Calculated properties

We ran r²SCAN on HSE06 geometries on C on O's site next to Sc on Hf's site in HfZrO4 in Pc (polar orthorhombic phase, Hf and Zr in alternate (001) planes, charge 0, spin 1/2, on the O site with 2 Hf and 1 Zr at a mean 2.11 Å, about C1 symmetry, nucleus: Sc with 6 O at 2.03 to 2.28 Å and 1 C at 2.26 Å, part of the defect, 2.26 Å from the atom with the most spin) (remark: not checked against measurements; this charge is never the stable one) and found that its ⁴⁵Sc quadrupolar coupling constant C_Q is 24.7 MHz.

When the Sc–Ti complex (ScMg–TiMg) in periclase (magnesium oxide) (charge 0, spin 3/2, about C2v symmetry, nucleus: Sc with 6 O at 2.12 to 2.22 Å, part of the defect, 2.71 Å from the atom with the most spin) is calculated with HSE (remark: not checked against measurements), the ⁴⁵Sc quadrupolar coupling constant C_Q is 1.82 MHz and the asymmetry parameter η is 0.77.

When the Sc–Zr complex (ScAl–ZrAl) in wurtzite aluminum nitride (charge -1, spin 1, about Cs symmetry, nucleus: Sc with 4 N at 2.07 to 2.13 Å, part of the defect, 2.79 Å from the atom with the most spin) is calculated with PBEsol on HSE06 geometries (remark: not checked against measurements), the ⁴⁵Sc quadrupolar coupling constant C_Q is -13.6 MHz.